{"compound": "NbN", "system": "(11-20) surface slab, t ≈ 8 Å, outermost Nb atoms replaced with Ta", "method": "DFT-PBE", "mean nearest-neighbour distance [angstrom]": 2.107, "thickness t measured between outermost atomic centres [angstrom]": 5.959, "separation between a replacement atom and the closest atom in the rest of the thin film [angstrom]": 2.021}
{"compound": "ordered Sc₀.₈In₀.₂N", "space_group": "I4/mmm", "system": "(110) surface, 6.8 Å thick film", "method": "DFT-PBE", "mean nearest-neighbour distance [angstrom]": 2.214, "vertical distance between the film's topmost and bottommost nuclei [angstrom]": 4.698, "shortest interatomic distance [angstrom]": 2.181}
{"compound": "ordered Hf₀.₅Zr₀.₅C", "space_group": "P4/mmm", "system": "(110) surface, 4.6 Å thick film", "method": "DFT-PBEsol", "mean nearest-neighbour distance [angstrom]": 2.199, "vertical distance between the film's topmost and bottommost nuclei [angstrom]": 2.232, "shortest interatomic distance [angstrom]": 2.173}
{"compound": "GeO₂", "system": "(001) surface slab, t ≈ 9 Å, outermost O atoms replaced with S", "method": "DFT-PBE", "mean nearest-neighbour distance [angstrom]": 1.817, "thickness t measured between outermost atomic centres [angstrom]": 10.01, "separation between a replacement atom and the closest atom in the rest of the thin film [angstrom]": 2.038}
{"compound": "Mg₃STe₂", "space_group": "P-3m1", "system": "(11-20) surface, 10.0 Å thick film", "method": "DFT-PBEsol", "mean nearest-neighbour distance [angstrom]": 2.683, "vertical distance between the film's topmost and bottommost nuclei [angstrom]": 8.547, "shortest interatomic distance [angstrom]": 2.515}
{"compound": "ordered Zr₁.₅Ti₀.₅N", "space_group": "Amm2", "system": "(010) surface, 11.5 Å thick film", "method": "DFT-PBE", "mean nearest-neighbour distance [angstrom]": 2.178, "vertical distance between the film's topmost and bottommost nuclei [angstrom]": 10.50, "shortest interatomic distance [angstrom]": 2.097}
{"compound": "AlCu", "space_group": "P-6m2", "system": "(11-20) surface, 8.3 Å thick film", "method": "DFT-PBEsol", "mean nearest-neighbour distance [angstrom]": 2.469, "vertical distance between the film's topmost and bottommost nuclei [angstrom]": 7.008, "shortest interatomic distance [angstrom]": 2.442}
{"compound": "LaAgSb₂", "space_group": "P4/nmm", "system": "(100) surface, 8.8 Å thick film", "method": "DFT-PBEsol", "mean nearest-neighbour distance [angstrom]": 2.888, "vertical distance between the film's topmost and bottommost nuclei [angstrom]": 7.201, "shortest interatomic distance [angstrom]": 2.671}
{"compound": "ordered Mg₀.₆Zn₀.₄O", "space_group": "Immm", "system": "(001) surface, 22.5 Å thick film", "method": "DFT-PBEsol", "mean nearest-neighbour distance [angstrom]": 2.084, "vertical distance between the film's topmost and bottommost nuclei [angstrom]": 20.98, "shortest interatomic distance [angstrom]": 1.999}
{"compound": "Sc₂InGaN₄", "space_group": "P2₁/m", "system": "(010) surface, 4.7 Å thick film", "method": "DFT-PBEsol", "mean nearest-neighbour distance [angstrom]": 1.991, "vertical distance between the film's topmost and bottommost nuclei [angstrom]": 3.371, "shortest interatomic distance [angstrom]": 1.829}
{"compound": "wurtzite BP", "space_group": "P63mc", "system": "(10-10) surface, 8.3 Å film", "method": "DFT-PBEsol", "mean nearest-neighbour distance [angstrom]": 1.898, "vertical distance between the film's topmost and bottommost nuclei [angstrom]": 6.444, "shortest interatomic distance [angstrom]": 1.827}
{"compound": "NiZnSn₂", "space_group": "P-3m1", "system": "(10-10) surface, 10.8 Å thick film", "method": "DFT-PBEsol", "mean nearest-neighbour distance [angstrom]": 2.527, "vertical distance between the film's topmost and bottommost nuclei [angstrom]": 9.280, "shortest interatomic distance [angstrom]": 2.489}
{"compound": "Li₄PCl", "space_group": "R-3m", "system": "(11-20) surface, 8.4 Å thick film", "method": "DFT-PBEsol", "mean nearest-neighbour distance [angstrom]": 2.392, "vertical distance between the film's topmost and bottommost nuclei [angstrom]": 6.331, "shortest interatomic distance [angstrom]": 2.337}
{"compound": "CuYOS", "space_group": "R3m", "system": "(11-20) surface, 9.5 Å thick film", "method": "DFT-PBEsol", "mean nearest-neighbour distance [angstrom]": 2.148, "vertical distance between the film's topmost and bottommost nuclei [angstrom]": 8.386, "shortest interatomic distance [angstrom]": 2.037}
{"compound": "NbVO₅", "space_group": "Cm", "system": "(010) surface, 5.5 Å thick film", "method": "DFT-PBEsol", "mean nearest-neighbour distance [angstrom]": 1.738, "vertical distance between the film's topmost and bottommost nuclei [angstrom]": 4.974, "shortest interatomic distance [angstrom]": 1.597}
{"compound": "Li₂VO₂F", "system": "(100) surface slab, ~9 Å thick, indexed on the ordered crystal's axes, outermost V replaced by Mn", "method": "DFT-PBEsol", "mean nearest-neighbour distance [angstrom]": 1.912, "thickness t measured between outermost atomic centres [angstrom]": 7.333, "separation between a replacement atom and the closest atom in the rest of the thin film [angstrom]": 1.737}
{"compound": "L10 MnGa", "space_group": "P4/mmm", "system": "(110) surface, 7.6 Å thick film", "method": "DFT-PBEsol", "mean nearest-neighbour distance [angstrom]": 2.581, "vertical distance between the film's topmost and bottommost nuclei [angstrom]": 5.979, "shortest interatomic distance [angstrom]": 2.548}
{"compound": "Ga₈Se₅TeS₂", "system": "atomically thin sheet", "method": "DFT-r2SCAN", "mean nearest-neighbour distance [angstrom]": 2.422, "thickness t measured between outermost atomic centres [angstrom]": 5.150, "a [angstrom]": 3.767, "unit-cell edge length b [angstrom]": 13.00, "average bond length from S to its 3 closest atoms [angstrom]": 2.357, "average bond length from Te to its 3 closest atoms [angstrom]": 2.627}
{"compound": "RbBSe₃", "space_group": "P2₁/c", "system": "(001) surface, 11.9 Å thick film", "method": "DFT-r2SCAN", "mean nearest-neighbour distance [angstrom]": 2.322, "vertical distance between the film's topmost and bottommost nuclei [angstrom]": 11.88, "shortest interatomic distance [angstrom]": 1.870}
{"compound": "hexagonal TaSi₂", "system": "(0001) surface, 13.2 Å thick film", "method": "DFT-PBE", "mean nearest-neighbour distance [angstrom]": 2.590, "vertical distance between the film's topmost and bottommost nuclei [angstrom]": 11.19, "shortest interatomic distance [angstrom]": 2.538}
{"compound": "WCTe", "space_group": "Cmc2₁", "system": "atomically thin sheet, 3L", "method": "PBE+D3(BJ)", "mean nearest-neighbour distance [angstrom]": 2.288, "thickness t measured between outermost atomic centres [angstrom]": 20.99, "average layer spacing d_avg [angstrom]": 7.435}
{"compound": "MoCu₂Al", "space_group": "P4/mmm", "system": "(110) surface, 5.9 Å thick film", "method": "DFT-PBE", "mean nearest-neighbour distance [angstrom]": 2.506, "vertical distance between the film's topmost and bottommost nuclei [angstrom]": 4.440, "shortest interatomic distance [angstrom]": 2.430}
{"compound": "HgZnSeTe", "space_group": "R3m", "system": "(11-20) surface, 4.3 Å film", "method": "DFT-PBEsol", "mean nearest-neighbour distance [angstrom]": 2.478, "vertical distance between the film's topmost and bottommost nuclei [angstrom]": 2.637, "shortest interatomic distance [angstrom]": 2.388}
{"compound": "HfMoN₂", "space_group": "Pnnm", "system": "(100) surface, 5.0 Å thick film", "method": "DFT-PBEsol", "mean nearest-neighbour distance [angstrom]": 2.100, "vertical distance between the film's topmost and bottommost nuclei [angstrom]": 3.733, "shortest interatomic distance [angstrom]": 2.072}